Computed values

| crystal | symmetry | method | lowest ω_opt(Γ) (< 0 if imaginary) [cm⁻¹] |
|---|---|---|---|
| tetragonal Ti2Pt2Pd | #127 | EAM (force field) | -71.68 |
| monoclinic Cs2Cd2SPo2 | #12 | PET-MAD-S 1.6 (machine-learned potential) | 30.31 |
| HfTa5W6 | Immm | DFT-PBEsol | 107.3 |
| tetragonal Fe5AlSi4 | #123 | MACE-MPA-0 (machine-learned potential) | 107.2 |
| monoclinic ordered InP0.6As0.4 | #5 | SevenNet-l3i5+D3(BJ) (machine-learned potential) | 69.44 |
| rhombohedral La5As4Bi | #166 | PET-OMat-S (machine-learned potential) | 44.57 |
| tetragonal ZrNb2Mo | #123 | DFT-PBEsol | 117.2 |
| orthorhombic Li2RuSnO6 | #34 | MACE-MPA-0 (machine-learned potential) | 57.52 |
| rhombohedral Pt3Cu4Al | #160 | DFT-PBEsol | 31.78 |
| hexagonal TiPd2In | #194 | PET-MAD-S 1.6 (machine-learned potential) | 61.72 |
| rhombohedral MgZn3Se3Te | #160 | DFT-PBEsol | 32.42 |
| Ir3ZnGa2 | P4/mmm | DFT-PBEsol | 64.09 |